First-principles data

Crystal  Space group  System  Theory  Surface energy γ [J m-2]
Sc2O3(11-20)  R3m  film thickness 6.8 Å  SevenNet-l3i5+D3(BJ) (machine-learned potential)  1.3
HfZrCN(11-20)  P3m1  film thickness 9.6 Å  PET-MAD-S 1.6 (machine-learned potential)  3.0
NiCuAl3  P3m1  (11-20) surface, 6.1 Å film  MACE-MPA-0 (machine-learned potential)  1.3
W2CoB2(100)  Immm  film thickness 7.9 Å  PBEsol  4.3